Simulation summary

Formula & Symmetry & Case & Theory & Remark & Isotropic hyperfine interaction with the ²⁹Si nucleus [MHz] & ²⁹Si anisotropic hyperfine parameter b (with A∥ = a + 2b) [MHz] \\
\hline
4H-SiC & P63mc & Be on Si's site next to N on C's site, 4H polytype, charge 0, spin 1/2, on the hexagonal site of C and the hexagonal site of Si, about Cs symmetry, nucleus: Si with 4 C at 1.86 to 1.91 Å, 1.86 Å from the atom with the most spin, mean of 2 alike & r2SCAN on HSE06 geometries & the isotropic part lacks core polarization & 23.4 & -1.15 \\